Computed values

H₂O* dissociation to OH* + H* on CH₂CHCHCH₂/Mo(110) with 1.8 CH₂CHCHCH₂ species/nm², supercell area of 1.12 nm² / optB88-vdW//rev-vdW-DF2 (remark: not checked against measurements; the layer has a lower arrangement that the search missed) / reaction energy with each species adsorbed separately -1.52 eV
reaction Hf(CH3)(Cp)* → Hf(Cp)* + CH3* on Hf/N-terminated HfN(100) / RPBE//rev-vdW-DF2 (remark: this method puts whole depositions too far uphill) / reaction energy with each species adsorbed separately 0.21 eV
surface reaction Al(CH₃)₂Cl* → Al(CH₃)Cl* + CH₃* on θ-phase CuAl₂(101) (Al/Cu termination) / rev-vdW-DF2 (remark: this method puts whole depositions too far uphill) / reaction energy with each species adsorbed separately 0.03 eV
CH₃CH₂OH* → CH₂CH₂OH* + H* on Rh(111) with 1.3 hfac ligands per nm² preadsorbed, 1.57 nm² cell, hfac: hexafluoroacetylacetonate / RPBE//rev-vdW-DF2 (remark: not checked against measurements) / reaction energy with each species adsorbed separately 0.30 eV
fluorine-doped silicate glass (SiOF) with 7 at% F (Si₃₆F₈O₆₈ supercell), reaction Si-O + H2S → Si-SH + H-O of one molecule with one Si-O bond, at one 1.59 Å bond picked as typical, with the attacked Si bonded to 1 F and 3 O, and the leaving O to 2 Si at an angle of 153° to the bond / r²SCAN on r²SCAN+rVV10 geometries (remark: the same calculation in r2SCAN+rVV10 missed its lab check on reaction energies; the glass is a bond-switching model; the attacked bond doesn't fully break) / product-state energy with the free molecule plus empty glass as the zero of energy (negative = more stable) 1.65 eV
vitreous ZnSnO₃, reaction Zn-O + H2O → Zn-OH + H-O of one molecule with one Zn-O bond, lowest-lying among such bonds considered / PBE0-D3(BJ) on r²SCAN+rVV10 geometries (remark: the same calculation in r2SCAN+rVV10 missed its lab check on reaction energies; a learned potential made the glass; the search is unsure in glasses with a metal; the attacked bond doesn't fully break) / product-state energy with the free molecule plus empty glass as the zero of energy (negative = more stable) -0.15 eV
clean GaAs(001) with the β2(2×4) reconstruction, reaction AsH2C(CH3)3(g) → AsHC(CH3)3* + H* (dissociative adsorption) at the two atoms of one dimer (bare As and bare As), first-layer dimer, supercell area 2.55 nm² / RPBE//r²SCAN+rVV10 (remark: not checked against measurements) / energy of the product relative to the separated reactants 1.57 eV / reaction energy at the most stable site found, from separated reactants to product 0.25 eV
amorphous TiO2, reaction Ti-O + CH3OH → Ti-OCH3 + H-O of one molecule with one Ti-O bond, at one 2.08 Å bond picked for a low transition state, with the attacked Ti bonded to 5 O, and the leaving O to 2 Ti at an angle of 143° to the bond / r²SCAN on r²SCAN+rVV10 geometries (remark: the same calculation in r2SCAN+rVV10 missed its lab check on reaction energies; a learned potential made the glass; other bonds change too; the search is unsure in glasses with a metal; the attacked bond doesn't fully break) / product-state energy with the free molecule plus empty glass as the zero of energy (negative = more stable) 0.34 eV
Ru(10-10) with 1.1 Br per nm² on its terrace, etch step *Ru + *Br → RuBr(g) (the Ru is an adatom, and takes Br from the terrace), 0.92 nm² cell / rev-vdW-DF2//r²SCAN+rVV10 (remark: not checked against measurements; another form of the site takes a further ligand with no barrier; its electronic state is in doubt; r2SCAN+rVV10's magnetism here may be an artefact) / ΔE_rxn before desorption of the products -0.07 eV
(111)-oriented germanium in which every top surface atom carries one H atom, etch step H(g) → H (on the site's neighbour Ge), with the surface's Ge-Ge parted (the first reaction of H• near the Ge-Ge back bond of (*Ge)3GeH), cell area 1.25 nm² / HSE06-D3(BJ)//r²SCAN+rVV10 with a ωB97M-V cluster correction (remark: not checked against measurements) / E(product) − E(separated reactants) -0.71 eV
CH₂CHNCH* → CHCHNCH* + H* on the Al-terminated NiAl(100) surface / r²SCAN+rVV10//rev-vdW-DF2 (remark: not checked against measurements) / reaction energy with each species adsorbed separately -0.30 eV
clean tantalum (110) surface, reaction B2H6 → H* + B2H5* (dissociative adsorption), 1.23 nm² supercell / rev-vdW-DF2//r²SCAN+rVV10 (remark: not checked against measurements; other bonds change too) / energy of the product relative to the separated reactants -4.44 eV
bare tetragonal W2N(001), of the β-Mo2N type, etch step HCl(g) → Cl (on 1 W) + H (on 1 W) (HCl splitting its H-Cl bond, starting over W and N), 1.46 nm² cell / rev-vdW-DF2//r²SCAN+rVV10 (remark: not checked against measurements; its electronic state is in doubt; the surface is metastable, as it has a lower form) / E(product) − E(separated reactants) -2.45 eV
C₂H₄(ads) → CH₂CH(ads) + H(ads) on the Ir(100) surface / optB88-vdW//rev-vdW-DF2 (remark: not checked against measurements) / reaction energy with each species adsorbed separately -0.24 eV
the reaction Sc(Me-amd)(Cp)* → Sc(Me-amd)* + (Cp)* on Sc/Si-terminated ScSi(010) (axes c < a < b), Me-amd: N,N'-dimethylacetamidinate / optB88-vdW//rev-vdW-DF2 (remark: this method puts whole depositions too far uphill) / reaction energy with each species adsorbed separately 1.20 eV
Si(100)-(2×1) surface with one NH₂ and one H per dimer (all NH₂ on the same side of the dimer row), etch step (*Si)2(*SiH)Si(NH2) + HCl(g) → (*Si)2SiCl(NH2) + *SiH2 (HCl breaking the Si-Si dimer bond), cell area 1.18 nm² / RPBE//r²SCAN+rVV10 (remark: not checked against measurements) / E(product) − E(separated reactants) -0.25 eV
cleavage of CH₃CH₂CH₂CH* into CH₃CH₂CH₂C* and H* on Al/Cu-terminated η2-CuAl(001) (setting with b shortest and a longest) / optB88-vdW//rev-vdW-DF2 (remark: not checked against measurements) / reaction energy with each species adsorbed separately 0.54 eV
cleavage of a bond to H in SiHN(CH₂CH(CH₃)(O))(CH₃)₂* forming SiN(CH₂CH(CH₃)(O))(CH₃)₂* and H* on nickel (111) / RPBE//rev-vdW-DF2 (remark: not checked against measurements) / reaction energy with each species adsorbed separately -0.15 eV
clean monoclinic ZrO₂ (1̄11) surface, reaction Zr(NMe2)4 → Zr(NMe2)3* + NMe2* (dissociative adsorption), cell area 1.33 nm² / r²SCAN+rVV10 (remark: not checked against measurements; other bonds change too) / energy of reaction from isolated reactants to product -2.97 eV
the reaction CH3NH* → CH3N* + H* on Mo/Si-terminated tetragonal MoSi2(110) / r²SCAN+rVV10//rev-vdW-DF2 (remark: not checked against measurements) / reaction energy with each species adsorbed separately -0.45 eV
the reaction Si2H6* → SiH3SiH2* + H* on Si-terminated NbSi2(10-12) precovered with 3.9 N(CH3)2 per nm², 1.53 nm² cell / RPBE//rev-vdW-DF2 (remark: not checked against measurements; the layer rearranges into a higher form than its reference, and a lower one may exist; an adsorbed state may be short-lived; the surface itself rearranges) / reaction energy with each species adsorbed separately -0.83 eV
elementary step CHCHCC* → C₂H₂* + C2* on CoSi₂(110) with mixed Co/Si termination / RPBE//rev-vdW-DF2 (remark: not checked against measurements) / reaction energy with each species adsorbed separately 0.19 eV
vitreous GeSe, reaction Ge-Se + CH3OH → Ge-OCH3 + H-Se of one molecule with one Ge-Se bond, lowest-lying among such bonds considered / rev-vdW-DF2 on r²SCAN+rVV10 geometries (remark: the same calculation in r2SCAN+rVV10 missed its lab check on reaction energies; a learned potential made the glass) / product-state energy with the free molecule plus empty glass as the zero of energy (negative = more stable) 0.46 eV
MoBr₄* + Si* → MoBr₃* + SiBr* on Si-terminated Mo₅Si₃(110) / r²SCAN+rVV10//rev-vdW-DF2 (remark: this method puts whole depositions too far uphill) / reaction energy with each species adsorbed separately -2.05 eV
(100)-(2×1) Si₀.₅Ge₀.₅ with one Cl on each dimer atom, etch step (*Ge)(*GeCl)(*Si)SiCl + H(g) → Si-H-Ge, with the radical bridging the two atoms whose bond has parted (H• breaking the Si-Ge back bond, from the Si side), 1.22 nm² supercell / HSE06-D3(BJ)//r²SCAN+rVV10 (remark: not checked against measurements; a structure isn't fully relaxed; its electronic state is in doubt; one random arrangement of the alloy) / E(product) − E(separated reactants) -0.58 eV
elementary step CH₃CH₂CH₂CH₂* → CH₃CH₂CH₂CH* + H* on the Si-terminated ZrSi₂(021) surface, axes c < a < b / optB88-vdW//rev-vdW-DF2 (remark: not checked against measurements) / reaction energy with each species adsorbed separately 0.34 eV
Mo(NH₃)(PF₃)₃(ad) → Mo(NH₂)(PF₃)₃(ad) + H(ad) on β-Mo₂N(001) (Mo/N-terminated) / r²SCAN+rVV10//rev-vdW-DF2 (remark: this method puts whole depositions too far uphill) / reaction energy with each species adsorbed separately -1.28 eV
reaction SiH3CH3* → CH3* + SiH3* on Ni-terminated δ-Ni2Si(100) (axes b < a < c) precovered with 7.6 CH3 per nm², supercell area of 1.05 nm² / RPBE//rev-vdW-DF2 (remark: not checked against measurements; the layer rearranges into a higher form than its reference, and a lower one may exist; the search may have missed a lower arrangement of the layer) / reaction energy with each species adsorbed separately 2.65 eV
the reaction MoI4* + Si* → MoI3* + SiI* on Si-terminated Mo3Si(110) precovered with 17.7 Si per nm², 1.35 nm² cell / optB88-vdW//rev-vdW-DF2 (remark: this method puts whole depositions too far uphill; the surface itself rearranges; the search may have missed a lower arrangement of the layer) / reaction energy with each species adsorbed separately -1.23 eV
Si₃H₈* dissociating to SiH₃SiHSiH₃* + H* on Co/Si-terminated CoSi(100) at 3.2 Me-amd/nm², 1.56 nm² cell, Me-amd: N,N'-dimethylacetamidinate / r²SCAN+rVV10//rev-vdW-DF2 (remark: not checked against measurements; it may split as it lands; the layer rearranges into a lower form than its reference; the layer has a lower arrangement that the search missed; the slab's lower magnetic state isn't used) / reaction energy with each species adsorbed separately 0.37 eV
the reaction SiBr3CH3* → SiBr3* + CH3* on Si-terminated TiSi(210) (axes b < c < a) / rev-vdW-DF2 (remark: not checked against measurements) / reaction energy with each species adsorbed separately -0.83 eV
surface step Hf(CH₂)* → Hf* + CH₂* on the Si-terminated (210) facet of HfSi (axis convention b < c < a) / rev-vdW-DF2 (remark: this method puts whole depositions too far uphill) / reaction energy with each species adsorbed separately 0.37 eV